Simulation summary

Q: What does PBE+D3(BJ) give for the (11-20) surface of BiSb (space group R3m) (8.8 Å film) (remark: doubtful: it includes the strain energy of another functional's geometry)?
A: The surface energy per unit area is 0.53 J m-2.